Formula & System & Functional & Remark & log₁₀ of the first-order rate constant for reaction from the adsorbed state, in s⁻¹, at 800 °C & log₁₀ of the first-order rate constant for reaction from the adsorbed state, in s⁻¹, at 1000 °C \\
\hline
clean Si(001)-2×1, calculated in a cell of four dimers & reaction SiH2Cl2(g) → SiHCl2* + H* (dissociative adsorption) at the two atoms of one dimer (bare Si and bare Si), 1.18 nm² supercell & transition-state theory on HSE06-D3(BJ)//r2SCAN+rVV10 & r2SCAN+rVV10 missed its lab check on barriers; a barrierless path may exist & 10.9 & 11.2 \\
H-passivated Si$_{0.5}$Ge$_{0.5}$(001)-2×1, except at the reaction site, pseudomorphic to Si with −2.0% in-plane strain & reaction Si2H6(g) → SiH3* + SiH3* (dissociative adsorption; SiH3 goes to the Si atom and SiH3 to the Ge atom) at the two atoms of one dimer (bare Si and bare Ge), 2.36 nm² supercell & transition-state theory on HSE06-D3(BJ)//r2SCAN+rVV10 & r2SCAN+rVV10 missed its lab check on barriers; one random arrangement of the alloy & 8.9 & 9.5 \\